Computed values

r2SCAN predicts that calcium magnesium nitride (Ca₂MgN₂) in P2₁/c has a highest polar longitudinal optical phonon frequency of 598 1/cm.
r2SCAN and r2SCAN+rVV10 predicts that ScPS4 in P-1 has a highest polar longitudinal optical phonon frequency of 628 1/cm.
r2SCAN predicts that calcium hexafluoroarsenate in I4̄2d has a highest polar longitudinal optical phonon frequency of 773 1/cm.
r2SCAN+rVV10 and HSE06 predicts that C4H7CuNO5 in P21/c has a highest polar longitudinal optical phonon frequency of 3467 1/cm.
PBEsol+U gives silver copper fluoride (AgCuF₄) in P2₁/c a highest polar longitudinal optical phonon frequency of 556 1/cm.
r2SCAN and HSE06 predicts that MgPt₃(SO₄)₆ in R3 has a highest polar longitudinal optical phonon frequency of 1316 1/cm.
r2SCAN predicts that Ca₂La₃Sb₃O₁₄ in R3̄m has a highest polar longitudinal optical phonon frequency of 723 1/cm.
r2SCAN gives TlCuHfSe3 in Cmcm a highest polar longitudinal optical phonon frequency of 220 1/cm.